La2 P2 Pt1 in P6$_3$/mmc was studied in SevenNet-l3i5 (machine-learned potential), where its energy of formation equals -1.46 eV/atom.

Within DFT-HSE06, In1 La2 Pd4 Pt2 in C2/m (remark: doubtful: it includes the strain energy of another functional's geometry) is found to have an energy of formation of -0.97 eV/atom.

Ba2 Ge1 O14 Si3 Zn4 in Pm was studied in MACE-MPA-0 (machine-learned potential), where its energy of formation equals -2.46 eV/atom.

Within rVV10, Hf1 Sb1 in P6$_3$/mmc is found to have an energy of formation of -0.32 eV/atom.

Within r2SCAN+SOC, LaRhTl4Si2 in P4/mmm is found to have an energy of formation of -0.10 eV/atom.

Within PET-OMat-S (machine-learned potential), Cl5 Cs2 Tl1 in I4mm is found to have an energy of formation of -1.57 eV/atom.

Within DFT-PBEsol, Pd3 Sb4 Sr2 in P$\bar{4}$m2 is found to have an energy of formation of -0.73 eV/atom.

Co4 Ge4 V3 Zr1 in Pm was studied in DFT-HSE06, where its energy of formation equals -0.23 eV/atom.

Re2 Se5 Te3 W2 in P3m1 was studied in rev-vdW-DF2, where its energy of formation equals -0.15 eV/atom.

Cu1 Ni3 Pt4 in P4/mmm was studied in r2SCAN+rVV10, where its energy of formation equals -0.14 eV/atom.

Within DFT-PBEsol, Cd1 Hg1 S4 Zn2 in I$\bar{4}$2m is found to have an energy of formation of -0.59 eV/atom.

Cu6 Y2 Zr1 in P6/mmm was studied in DFT-HSE06 (remark: doubtful: it includes the strain energy of another functional's geometry), where its energy of formation equals -0.14 eV/atom.

divanadium phosphide in I4/mcm was studied in DFT-PBEsol, where its energy of formation equals -0.76 eV/atom.

LuRhIn5 in P4/mmm was studied in DFT-PBEsol, where its energy of formation equals -0.40 eV/atom.

In8 Sn3 in C2/m was studied in DFT-r2SCAN (remark: doubtful: the k-mesh, or the interpolation on it, may be too coarse), where its energy of formation equals 0.06 eV/atom.

LiAlS2 in I-42d was studied in RPA@r2SCAN (remark: doubtful: it includes the strain energy of another functional's geometry), where its energy of formation equals -1.62 eV/atom.

Within DFT-PBEsol, an ultrathin sheet of Ga3 Hg3 Se4 Te2 is found to have an energy of formation of -0.17 eV/atom.

Within RPA@r2SCAN, CsBe4P3 in P4/mmm is found to have an energy of formation of -0.51 eV/atom.

Co1 Fe2 Ni1 in I4/mmm was studied in DFT-PBEsol, where its energy of formation equals 0.01 eV/atom.

Au2 C3 In2 in R3m was studied in DFT-r2SCAN, where its energy of formation equals 1.29 eV/atom.

Al1 As2 B4 P3 in Imm2 was studied in DFT (LDA) (remark: doubtful: it includes the strain energy of another functional's geometry), where its energy of formation equals -0.19 eV/atom.

Ca1 Ge1 Te2 in Fd$\bar{3}$m was studied in vdW-DF3-opt2, where its energy of formation equals -0.84 eV/atom.

Within SCAN+rVV10, In6 S3 Se2 Te1 in P3m1 (remark: doubtful: it includes the strain energy of another functional's geometry) is found to have an energy of formation of -0.60 eV/atom.

Au1 Mg1 Sb1 in P6$_3$/mmc was studied in DFT-PBEsol, where its energy of formation equals -0.16 eV/atom.